First-principles data

crystal, symmetry, theory, nearest-neighbour Te–O distance [Å], nearest-neighbour Ag–O distance [Å]
AgTeO4, P21/c, DFT-r2SCAN, 1.90, 2.12